Computed values

crystal & space group & theory & spin polarisation of the current, negative for the minority spin [%] & root-mean-square Fermi velocity [10⁵ m/s] & lowest plasma frequency of any direction [eV] & highest plasma frequency [eV] & resistivity times mean free path [10⁻¹⁶ Ω m²] & resistivity times mean free path, along the best axis [10⁻¹⁶ Ω m²] \\
\hline
RhTe3 & Pnnm, No. 58 & r²SCAN+D4 & 0.0 & 2.19 & 0.46 & 0.56 & 445.0 & 366.0 \\